Calculations on monoclinic strontium palladium germanide Sr3PdGe3 (C2/m) with r²SCAN yield an average Bader volume per Sr atom of 20.6 Å3, an average Bader volume per Pd atom of 27.6 Å3 and an average Bader volume per Ge atom of 32.3 Å3.
Calculations on orthorhombic intermetallic RhInGa (Pnma) with r²SCAN yield a reflectivity for light of wavelength 450 nm of 48 %, a reflectivity for light of wavelength 550 nm of 48 %, a reflectivity for light of wavelength 633 nm of 49 % and a reflectivity for light of wavelength 650 nm of 49 %.
With r²SCAN, we obtain for tetragonal intermetallic LaTi2Pt2 (I4/mmm) a maximum ρλ over the transport axes of 14.7 ×10⁻¹⁶ Ω m².
With r²SCAN, we obtain for monoclinic titanium cobalt nickel arsenide Ti4CoNiAs2 (Pm) (remark: metallic, and in good metals electrons carry most of the heat) a Pugh's ratio B/G of 1.89, a compressional wave velocity of 6.36 km/s, a speed of sound (transverse waves) of 3.54 km/s, an average sound speed v_avg of 3.95 km/s, a Debye characteristic temperature of 478 K and a minimum lattice thermal conductivity of 1.2 W/(m·K).
With r²SCAN, we obtain for orthorhombic BiMg2O2(AsO4) (Cmcm) a splitting of the top two valence bands of 0.00 eV.
With r²SCAN, we obtain for Sr4In5Sn6 (Cmc21) a volume of 31.5 Å^3/atom.
With r²SCAN, we obtain for orthorhombic intermetallic Sr2Au3Zn2 (Cmcm) a N(EF) with SOC of 0.38 per eV per atom.
With r²SCAN, we obtain for monoclinic cesium potassium gold oxide Cs2K2Au2O (C2/m) a splitting of the top two valence bands of 0.02 eV.
Calculations on triclinic C13H21ClO4 (P-1) with r2SCAN+rVV10 yield an occupation n_3p per Cl atom of 5.2 and a Cl 3p-band center vs. VBM (occupied states) of -2.19 eV.
With r²SCAN, we obtain for L12 Fe3Ga an average Bader charge of Fe of 0.03 e and an average Bader charge of Ga of -0.10 e.
With r²SCAN, we obtain for SmCuPb (P63mc) a N(EF) of 0.13 per eV per atom.
With HSE, we obtain for half-Heusler ZrPdPb (F-43m) a calculated minimum direct band gap of 1.39 eV, a calculated band gap including spin-orbit coupling of 0.49 eV and a calculated minimum vertical band gap in the presence of SOC of 1.06 eV.